Within r2SCAN, tetragonal Zr₂Sn (I4/mcm) is found to have a ρ(300 K) of 29 μΩ·cm.

rock-salt tantalum(IV) carbide (+2.25% shear strain between [001] and [110]) was studied in PBEsol, where its ρ(300 K) equals 15 μΩ·cm. When unstrained TaC (fcc, Fm-3m) is measured, the resistivity is 30 μΩ cm (293 K).

hexagonal Mg₃Au₂Ag₃ (P6̄2m) was studied in r2SCAN, where its ρ(300 K) equals 8 μΩ·cm.

TiPtSi (P63mc) was studied in PBEsol, where its ρ(300 K) equals 49 μΩ·cm.

Within r2SCAN, tetragonal Mg₆AgSn (P4/mmm) (on the lattice of Mg6InSn) is found to have a ρ(300 K) of 10 μΩ·cm.

Rh3Sn (Pm-3m) (on the lattice of Ni3Sn) was studied in r2SCAN, where its ρ(300 K) equals 8 μΩ·cm.

Within r2SCAN, trigonal Hf₂ZrWN₄ (P3m1) is found to have a ρ(300 K) of 65 μΩ·cm.

Within r2SCAN, Heusler MgNi2In (Fm-3m) is found to have a ρ(300 K) of 6 μΩ·cm.

orthorhombic Sc₃Ir₂Cu (Cmmm) was studied in PBEsol, where its ρ(300 K) equals 13 μΩ·cm.

VNiGa (I4mm) was studied in r2SCAN, where its ρ(300 K) equals 23 μΩ·cm.

Within PBEsol, hexagonal Pd₆GeSi₂ (P6̄) is found to have a ρ(300 K) of 20 μΩ·cm.

Within PBEsol, L12 Au₃Cu is found to have a ρ(300 K) of 5 μΩ·cm. In experiments on it, the resistivity is 3.7 μΩ cm (ordered L1_2, 298 K, phonon part only, residual resistivity subtracted).

Within PBEsol, trigonal Ti₂CuAl₉ (P3̄m1) is found to have a ρ(300 K) of 18 μΩ·cm.

Zn2NiCu (P4/mmm) was studied in PBEsol, where its ρ(300 K) equals 5 μΩ·cm.

Within PBEsol, Ni3InSi2 (P6/mmm) is found to have a ρ(300 K) of 16 μΩ·cm.

hexagonal MoVC₂ (P6₃/mmc) was studied in PBEsol, where its ρ(300 K) equals 41 μΩ·cm.

Within PBEsol, rammelsbergite (nickel diarsenide) is found to have a ρ(300 K) of 16 μΩ·cm.

Within PBEsol, cubic Sr₂Ir (Fm3̄m) is found to have a ρ(300 K) of 36 μΩ·cm.

Within PBEsol, Mg6Zn2N (Fm-3m) is found to have a ρ(300 K) of 10 μΩ·cm.

Within PBEsol, tetragonal ZnVGe (P4/nmm) is found to have a ρ(300 K) of 33 μΩ·cm.

orthorhombic Sc₃RuGaAl₂Ge₂ (Amm2) was studied in r2SCAN (remark: doubtful), where its ρ(300 K) equals 51 μΩ·cm.

tetragonal CaPdSiN (P4/nmm) was studied in r2SCAN, where its ρ(300 K) equals 28 μΩ·cm.

Within r2SCAN, tetragonal ZrTiIr₆ (P4/mmm) is found to have a ρ(300 K) of 14 μΩ·cm.

Within PBEsol, rhombohedral WTi₂ZrC₄ (R3m) is found to have a ρ(300 K) of 38 μΩ·cm.

Pt2Ge (I4/mmm) was studied in r2SCAN, where its ρ(300 K) equals 6 μΩ·cm.

Within PBEsol, tetragonal Mg₄ZnAl (I422) is found to have a ρ(300 K) of 8 μΩ·cm.

trigonal TiWNi₂Zn₂ (P3̄m1) was studied in PBEsol, where its ρ(300 K) equals 27 μΩ·cm.

trigonal GaAlNAs (P3m1) (at 6 GPa) was studied in r2SCAN, where its ρ(300 K) equals 43 μΩ·cm.

Within PBEsol, tetragonal YTi₂Rh₃ (P4/mmm) is found to have a ρ(300 K) of 58 μΩ·cm.

tetragonal YScZr (I4mm) was studied in PBEsol (remark: doubtful), where its ρ(300 K) equals 106 μΩ·cm.

rhombohedral Zr₃Nb₃N₄ (R32) was studied in r2SCAN (remark: doubtful), where its ρ(300 K) equals 163 μΩ·cm.

tetragonal ScTi₂Al₄ (I4/mmm) was studied in PBEsol, where its ρ(300 K) equals 31 μΩ·cm.